First-principles data

| Formula | Space group | Case | Method | Volume [Å³ per atom] |
|---|---|---|---|---|
| Au4Zn4Ge | I4/mmm | - | HSE12s | 17 |
| Rb2SnH5F | I4mm, no. 107 | +2.25% uniaxial strain parallel to [100] | DFT (r2SCAN) | 18 |